DFT results

According to rev-vdW-DF2, a bilayer of SnSSe (S-Sn-Se from the bottom) on SnSe2 in AbC AcB stacking (sites lettered from the bottom, anions in capitals, strained to a common lattice) (remark: not checked against measurements) has a theoretical electronic band gap of 0.4 eV.

At the rev-vdW-DF2//r²SCAN+rVV10 level, the reaction Y-O-H* + SiH3(NiPr2) → Y-O-SiH3* + HNiPr2 (next cycle's ligand exchange; following O-H* + YCp3 → O-Y(C5H5)2* + CpH and then O-Y(C5H5)2* + H2O → O-Y(C5H5)(OH)* + CpH and then O-Y(C5H5)(OH)* + H2O → O-Y(OH)2* + CpH; the grafted Y is bonded to three O and one OH of the surface) on α-cristobalite SiO2(101) slab with 4.9 single Si–OH groups per square nanometer of surface (cell area 1.63 nm²) (remark: r2SCAN+rVV10 missed its lab check on barriers; a barrierless path may exist; a surface group had already gained or lost an atom, unlike in the equation; the reference surface relaxed to a lower form; the starting fragment isn't quite the equation's) shows an E(TS) − E(adsorbed reactants) of 0.49 eV, an energy of the transition state with respect to the infinitely separated reactants of -0.22 eV, a reverse activation energy relative to the adsorbed products of 1.03 eV and an overall energy barrier including desorption (largest rise from any state to a subsequent one) of 0.49 eV.